Calculated properties

Q: What does GGA-PBEsol give for a neutral Al-on-Y antisite in Y2Cu4GaAl3 in No. 115 (30-atom supercell, elemental reference states)?
A: The defect formation enthalpy ΔHf is 2.94 eV.

Task: estimate the GGA-PBEsol result for WMo in No. 67.
Answer: volume per atom 15.5 Å3/atom

Q: What does HSE give for RhPt4Cu7 in No. 164?
A: The elastic modulus C33 is 286.8 GPa, the elastic modulus C44 is 51.86 GPa and the polycrystalline Poisson's ratio ν (Hill average) is 0.321.

Task: estimate the GGA-PBEsol result for Ca6VO8 in No. 225.
Answer: N(E) within ~0.4 eV of EF 0.270 states/eV per atom, spin polarisation of the electronic states near the Fermi level 98.71 % and highest spin moment of any atom 0.834 μ_B